DFT results

When Ba8SiGe3O16 (space group Pm) is calculated with r2SCAN+rVV10 (remark: doubtful), the hole mass (harmonic mean over directions) is 3.196 m_e.
When InAl6P7 (space group Imm2) is calculated with LDA, the hole mass (harmonic mean over directions) is 0.429 m_e.
When CdMg3SeTe3 (space group P3m1) is calculated with PBEsol, the hole mass (harmonic mean over directions) is 0.342 m_e, the shear modulus (Hill average) is 12.28 GPa, the Young's modulus (Hill average) is 33.36 GPa, the elastic constant C11 is 57.19 GPa and the elastic constant C12 is 32.96 GPa.
We ran LDA on RbAuH2I4 (space group I222) and found that its hole mass (harmonic mean over directions) is 0.817 m_e.
When Ga2Al2B3P7 (space group I-4m2) is calculated with PBEsol, the hole mass (harmonic mean over directions) is 0.284 m_e, the shear modulus (Hill average) is 70.57 GPa, the Young's modulus (Hill average) is 174.7 GPa, the elastic constant C11 is 213.4 GPa and the elastic constant C12 is 35.72 GPa.
We ran r2SCAN on Rb2ZnH4 (space group I4/mmm) (remark: doubtful) and found that its hole mass (harmonic mean over directions) is 0.543 m_e.
When Sn2Si5Ge (space group Pm) is calculated with r2SCAN (remark: doubtful: the gap is so narrow that the bands may be inverted), the hole mass (harmonic mean over directions) is 0.150 m_e.
We ran r2SCAN+D3(BJ)-ATM on Tl2PdO2 (space group Cmc2_1) (remark: doubtful: the gap is so narrow that the bands may be inverted) and found that its hole mass (harmonic mean over directions) is 0.631 m_e.
We ran N12 on Fr2NaGaCl3F3 (space group Fmm2) (remark: doubtful) and found that its hole mass (harmonic mean over directions) is 1.368 m_e.
We ran LDA on Rb2AsF5 (space group I4mm) (remark: doubtful) and found that its hole mass (harmonic mean over directions) is 5.176 m_e.
We ran HLE16 on AgCuCdSiSe4 (space group I-4) (remark: doubtful) and found that its hole mass (harmonic mean over directions) is 1.123 m_e.
When Ba2HfPtO6 (space group Fm-3m) is calculated with PBEsol (remark: doubtful), the hole mass (harmonic mean over directions) is 1.870 m_e.
We ran r2SCAN on Sr2Ca3Bi2O2 (space group P-4m2) and found that its hole mass (harmonic mean over directions) is 0.231 m_e, its highest zone-centre vibration of the computed cell is 428.2 cm⁻¹ and its energy of mixing from Sr5Bi2O2 and Ca5Bi2O2 in the P4/mmm structure is 12.31 meV/atom.
We ran vdW-DF3-opt1 on scandium orthoarsenate (space group P2/c) and found that its hole mass (harmonic mean over directions) is 2.769 m_e.
When RbCl2F (space group P4/mmm) is calculated with PBEsol (remark: doubtful), the hole mass (harmonic mean over directions) is 2.277 m_e.
We ran SOGGA11 on SrCa2O3 (space group P-3m1) and found that its hole mass (harmonic mean over directions) is 0.922 m_e, its shear modulus (Hill average) is 56.40 GPa, its Young's modulus (Hill average) is 136.7 GPa, its elastic constant C11 is 155.1 GPa and its elastic constant C12 is 43.25 GPa.
When GaAl4As5 (space group I-4m2) is calculated with optB86b-vdW, the hole mass (harmonic mean over directions) is 0.201 m_e.
We ran AK13 on AgCuIn2Se2S2 (space group P1) and found that its hole mass (harmonic mean over directions) is 0.543 m_e.
We ran r2SCAN+D3(BJ)-ATM on CsRb4I5 (space group Immm) and found that its hole mass (harmonic mean over directions) is 1.210 m_e.
When SrAu2GeS2Se2 (space group C2) is calculated with r2SCAN, the hole mass (harmonic mean over directions) is 0.638 m_e.
We ran r2SCAN on Cu2CdSiSeTe3 (space group Cm) and found that its hole mass (harmonic mean over directions) is 0.216 m_e.
We ran r2SCAN on KGaGeSeS3 (space group P1) and found that its hole mass (harmonic mean over directions) is 1.126 m_e.
We ran r2SCAN on HgAl4Sb4S (space group R3m) and found that its hole mass (harmonic mean over directions) is 0.208 m_e.
When LuTeCl (space group P4/nmm) is calculated with WC, the hole mass (harmonic mean over directions) is 0.303 m_e.
When Pb3S2Se (space group P-3m1) is calculated with HSE06 (remark: doubtful), the hole mass (harmonic mean over directions) is 0.141 m_e.
When Cs2AuSb (space group Cmcm) is calculated with LAK, the hole mass (harmonic mean over directions) is 1.264 m_e.
We ran HSE06 on Li3WO3F3 (space group R3) (remark: doubtful) and found that its hole mass (harmonic mean over directions) is 3.446 m_e.
When hafnium germanate (space group I-4m2) is calculated with PBEsol (remark: doubtful), the hole mass (harmonic mean over directions) is 3.804 m_e.
When Ba3SrCaO5 (space group Cm) is calculated with r2SCAN (remark: doubtful), the hole mass (harmonic mean over directions) is 1.014 m_e.
We ran GAM on Li2MgZnAs2 (space group P-4m2) and found that its hole mass (harmonic mean over directions) is 0.179 m_e.
When magnesium orthogermanate (space group Cmc2_1) is calculated with r2SCAN, the hole mass (harmonic mean over directions) is 1.765 m_e.
We ran PBEsol on Rb2SrMgSb2 (space group P-4m2) (remark: doubtful) and found that its hole mass (harmonic mean over directions) is 2.444 m_e.